Calculated properties

- orthorhombic Sr₄HfCoO₈ (strontium hafnium cobalt oxide) (space group Cmmm), neutral Sr vacancy (V_Sr) (site 2 of 2), calculated in a cell of 28 atoms: HISS theoretical highest occupied to lowest unoccupied eigenvalue gap 1.911 eV, total magnetic moment per cell 4 μB, maximum local spin moment 1.908 μB
- monoclinic LaTaN₂O (space group P2₁/m), C at the N position (C_N) (4-fold site), 1 out of 12: GGA-PBEsol theoretical highest occupied to lowest unoccupied eigenvalue gap 0.213 eV
- monoclinic PbSnSSe (space group P2/m), Bi at the Pb position (Bi_Pb) (next to 4 S and 2 Se), 1 out of 8: GGA-PBEsol theoretical highest occupied to lowest unoccupied eigenvalue gap 0.000 eV
- trigonal W₂Mo₂S₅Te₃ (space group P3m1), neutral antisite S on the Te sublattice (S_Te) (site 2 of 3), calculated in a cell of 48 atoms: r2SCAN+rVV10 theoretical highest occupied to lowest unoccupied eigenvalue gap 0.077 eV
- hexagonal WMoS₂Se₂ (space group P-6m2): rVV10 theoretical highest occupied to lowest unoccupied eigenvalue gap 0.152 eV
- trigonal InGa₃N₂As₂ (space group P3m1): HSE theoretical highest occupied to lowest unoccupied eigenvalue gap 0.000 eV
- TlInTiF6 (space group Cm), S substituting for F (site 3 of 4), 1 in 24: r²SCAN theoretical highest occupied to lowest unoccupied eigenvalue gap 0.677 eV
- trigonal Sr₆SiSn₂ (space group P31m), neutral Sr vacancy (V_Sr) (11-fold site), calculated in a cell of 27 atoms: GGA-PBEsol theoretical highest occupied to lowest unoccupied eigenvalue gap 0.000 eV
- α-CuGaO₂, Pd at the Cu position (Pd_Cu), with 25% palladium: HSE theoretical highest occupied to lowest unoccupied eigenvalue gap 0.812 eV, total magnetic moment per cell 1 μB, maximum local spin moment 0.457 μB
- ZnInNO (space group Pmc21), Sn substituting for In, 1 in 8: GGA-PBEsol theoretical highest occupied to lowest unoccupied eigenvalue gap 0.000 eV
- trigonal Ga₄B₂As₅Sb (space group P3m1), neutral antisite As on the B sublattice (As_B) (site 2 of 2), calculated in a cell of 36 atoms: r²SCAN theoretical highest occupied to lowest unoccupied eigenvalue gap 0.000 eV
- In2Ga3AlSb6 (space group Pm), Mg substituting for Al, 1 in 4: LDA theoretical highest occupied to lowest unoccupied eigenvalue gap 0.000 eV